Computed values

clean Rh(111), surface Rh atom (bonded to 9 Rh, and to Se of the adsorbate; 0.1 Å above the adsorbate-free surface's top heavy atom) beside reacted H2Se (split into Se (on Rh) and 2 × H (on Rh)), areal coverage of 1.01 per square nanometer
functional: r²SCAN ΔSCF on r²SCAN+rVV10 geometries
remark: its lab check passed, but had no case like this; other products may be lower
core-level Rh 3d5/2 binding energy (from the Fermi level, calibrated to one measured line): 307.09 eV
core-level Rh 3d5/2 binding-energy shift (relative to the substrate's own line): -0.13 eV
initial-state part of the Rh 3d5/2 shift (relative to the substrate's own line): -0.28 eV
final-state (screening) part of the Rh 3d5/2 shift (relative to the substrate's own line): 0.15 eV